First-principles data

GGA-PBE gives a Zn dopant on a Co site (Zn$_{Co}$) (site 2 of 3) in Co$_{3}$Cu$_{3}$S$_{4}$Se$_{2}$ [P3m1, no. 156] (sublattice concentration 1/9) an energy of substitution of -0.24 eV. PET-OMat-S (machine-learned potential) predicts that a Zn dopant on an In site (Zn$_{In}$) in SnIn [Pm$\bar{3}$m, no. 221] (sublattice concentration 1/16) has an energy of substitution of 0.30 eV. PBE+D3 gives Mg substituting for In (site 2 of 2) in In2GaP3 [P3m1] (1 in 8) an energy of substitution of 0.04 eV. RPBE predicts that Bi substituting for As (site 2 of 2) in Ga2SbAs [Pmm2] (1 in 6) (remark: doubtful: it includes the strain energy of another functional's geometry) has an energy of substitution of 0.74 eV. GGA-PBEsol gives a Nb dopant on a W site (Nb$_{W}$) (site 1 of 2) in WSiC$_{2}$ [P3m1, no. 156] (sublattice concentration 1/8) an energy of substitution of -0.76 eV. GGA-PBEsol gives O substituting for N (site 4 of 4) in Ge3Si3N8 [Imm2] (1 in 16) (remark: doubtful: it includes the strain energy of another functional's geometry) an energy of substitution of -0.73 eV. GGA-PBEsol predicts that an In dopant on a Ge site (In$_{Ge}$) (site 1 of 2) in ordered GeS$_{0.5}$Te$_{0.5}$ [Cm, no. 8] (sublattice concentration 1/18) (remark: doubtful) has an energy of substitution of -0.18 eV. GGA-PBEsol predicts that Zn substituting for B in AlBSb2 [R3m] (1 in 7) has an energy of substitution of -1.81 eV.